First-principles data

DFT (PBEsol) run on V7CrC4O4 (Cm) (remark: doubtful: the reference from which the result counts may be unsound) finished: energy of mixing from V2CO and Cr2CO in the P63/mmc structure = -2.697 meV/atom